compound  symmetry  case  method  result
ordered Ge$_{0.8}$Si$_{0.2}$  C2/m, No. 12  (100) slab, H-passivated thin film, t = 11.5 Å  DFT (PBEsol)  distance between the film's outermost nuclei other than H 10.27 Å; shortest distance between two atoms other than H 2.387 Å
ScAl2InO6  R3  -  DFT (PBEsol)  density 5.148 g/cm³; mean distance to the nearest neighbour 1.925 Å; lattice constant a 5.110 Å; lattice constant c 13.25 Å; mean distance from In to its 6 nearest neighbours 2.193 Å; mean distance from Al to its 6 nearest neighbours 1.931 Å